oxygen vacancy (V_O) close to the interface between amorphous Al2O3 and amorphous InGaZn4O7, 6.4 Å into the amorphous InGaZn4O7 from interface 1, at a site bonded to 1 Ga + 1 In + 2 Zn | DFT-HSE06 (remark: one site in one model; a metastable level; the glass itself may hold the carrier; this method missed its lab check) | (+1/0) charge transition level above the VBM of amorphous InGaZn4O7 1.79 eV | (+1/0) charge transition level below the CBM of amorphous InGaZn4O7 0.68 eV | (+1/0) charge transition level above the VBM of amorphous Al2O3 1.47 eV | (+1/0) charge transition level below the CBM of amorphous Al2O3 3.97 eV
N on O's site near the interface of amorphous HfO2 on amorphous InGaZn4O7, 0.5 Å into the amorphous InGaZn4O7 from interface 1 | DFT-HSE06 (remark: one site in one model; the glass itself may hold the carrier; its depth differs with its charge; this method missed its lab check) | (+2/+1) charge transition level above the VBM of amorphous InGaZn4O7 1.56 eV